{"formula": "a single Mo adatom on one layer of pseudomorphic W on Ru(0001)", "xc": "r2SCAN+rVV10", "remark": "the added element's arrangement is assumed", "distance to the nearest W atom (at its lowest site) [Å]": 2.47, "height above the clean surface's outermost atom (at its lowest site) [Å]": 1.88, "Bader charge (at its lowest site) [e]": 0.04, "magnitude of its Hirshfeld spin moment (at its lowest site) [μB]": 0.00}
{"formula": "isolated Pd adatom on W(110)", "xc": "r2SCAN+rVV10", "distance to the nearest W atom (at the easiest hop's saddle) [Å]": 2.50, "height above the clean surface's outermost atom (at the easiest hop's saddle) [Å]": 2.05, "Bader charge (at the easiest hop's saddle) [e]": -0.47, "magnitude of its Hirshfeld spin moment (at the easiest hop's saddle) [μB]": 0.00}
{"formula": "one Ru atom adsorbed on bare β-Mo2N-type tetragonal W2N(001)", "xc": "rev-vdW-DF2", "remark": "the surface is metastable, as it has a lower form", "distance to the nearest W atom (at the easiest hop's saddle) [Å]": 2.35, "height above the clean surface's outermost atom (at the easiest hop's saddle) [Å]": 1.55, "Bader charge (at the easiest hop's saddle) [e]": -0.32, "magnitude of its Hirshfeld spin moment (at the easiest hop's saddle) [μB]": 0.00}
{"formula": "single O atom adsorbed on monolayer WSe2", "xc": "r2SCAN+rVV10", "distance to the nearest W atom (at its lowest site) [Å]": 1.98, "height above the clean surface's outermost atom (at its lowest site) [Å]": -1.67, "Bader charge (at its lowest site) [e]": -1.19, "magnitude of its Hirshfeld spin moment (at its lowest site) [μB]": 0.00}
{"formula": "one adsorbed Rh atom at a B-type step (triangular microfacet) of Rh(111) with an alternating Rh–W step edge", "xc": "GGA-PBEsol", "remark": "the added element's arrangement is assumed", "distance to the nearest W atom (at the step's foot) [Å]": 2.39, "Bader charge (at the step's foot) [e]": -0.20, "magnitude of its Hirshfeld spin moment (at the step's foot) [μB]": 0.00}